{"formula": "gas-phase reaction MoF5 → MoF4 + F", "xc": "PBE0-D3(BJ)", "interatomic distance from molybdenum to the fluorine atom of the leaving ligand in the reactant [angstrom]": 1.863, "Wiberg-Mayer bond order to the leaving group (total)": 0.75, "relaxed force constant of the bond that breaks [N/m]": 431, "QTAIM charge of the leaving ligand in the reactant [e]": -0.62, "unrelaxed electronic dissociation energy [kJ mol⁻¹]": 439}